DFT results

formula; space group; theory; frequency of the most intense IR-active phonon [cm^-1]; IR intensity of the most intense mode [km/mol]; total IR intensity [km/mol]; highest longitudinal-optic (LO) polar mode frequency [cm^-1]
Rb2CoO3; Cmce, orthorhombic; r2SCAN+U and HSE06; 619; 891; 2491; 745
ZnFeP2O7; P-1, triclinic; r2SCAN+U and HSE06; 1050; 1747; 8450; 1240
Sr2CaAl2P4; C2/m, monoclinic; DFT-r2SCAN; 319; 1049; 5132; 477
SrGd2O4; Fd-3m, cubic; r2SCAN and HSE06; 243; 3102; 5214; 544
Ge3AsP2; C2/m, monoclinic; r2SCAN+rVV10 and r2SCAN; 352; 219; 660; 380
MnGa2MoO6; C2/c; r2SCAN+U and HSE06; 602; 1797; 8164; 800
HoMoO4Br; P-1, triclinic; DFT-r2SCAN; 731; 1420; 5604; 981
sodium orthoniobate; C2/m, monoclinic; DFT-r2SCAN; 657; 648; 4729; 775
zinc tetracyanonickelate; P42/mcm, tetragonal; DFT-r2SCAN; 2228; 910; 2221; 2247
InAlP2; P-4m2, tetragonal; DFT-r2SCAN; 413; 841; 1806; 450
MnIn2F6; P-1, triclinic; r2SCAN+U and HSE06; 450; 494; 2748; 547
Ni3VO4(AsO4); C2/m, monoclinic; r2SCAN+U and HSE06; 787; 1606; 8886; 924
SrMgCr(PO4)2; P-1, triclinic; r2SCAN+U and HSE06; 1000; 921; 8228; 1175
Ba3Hf2TiO9; P-3m1, trigonal; DFT-r2SCAN; 157; 8039; 21608; 795
paracostibite cobalt antimony sulfide; -; DFT-r2SCAN; 212; 159; 859; 367
AgZnCo2F8; Cmmm, orthorhombic; r2SCAN+U and HSE06; 395; 701; 2805; 503
CsAs4F13; I-4; DFT-r2SCAN; 546; 1153; 4224; 688
CaFeOS; P63mc; r2SCAN and HSE06; 342; 746; 2366; 684
Sr2LaGaO5; Fmmm, orthorhombic; DFT-r2SCAN; 654; 843; 6474; 740
SRO; Cm, monoclinic; PBEsol+U; 431; 1149; 5634; 732
boron oxyfluoride; Cm, monoclinic; r2SCAN+rVV10 and r2SCAN; 1234; 1437; 2138; 1562
GeSi2S6; C2/c; DFT-r2SCAN; 462; 846; 4313; 587
CaHfSi2O7; C2, monoclinic; DFT-r2SCAN; 926; 2222; 9957; 1097
BeSiSb2; I-42d, tetragonal; r2SCAN+rVV10 and r2SCAN; 500; 50.8; 190; 503
InGeSe; R-3m, rhombohedral; r2SCAN+rVV10 and r2SCAN; 175; 261; 305; 231
Zn2Ti3O8; P4332, cubic; DFT-r2SCAN; 525; 3833; 15694; 790
Li2CoW2O8; P-1, triclinic; r2SCAN+U and HSE06; 548; 1839; 11281; 964
CaPtF5; C2/c, monoclinic; r2SCAN and HSE06; 558; 638; 2041; 668
La3NTe3; C2/m, monoclinic; r2SCAN+rVV10 and r2SCAN; 389; 1797; 6074; 503
In2GeS; I-42d; r2SCAN+rVV10 and r2SCAN; 229; 889; 1557; 273
titanium dioxide(B); C2/m, monoclinic; DFT-r2SCAN; 434; 1532; 6513; 1032
Ga2AlAsTe3; Cm; r2SCAN+rVV10 and r2SCAN; 317; 285; 1513; 377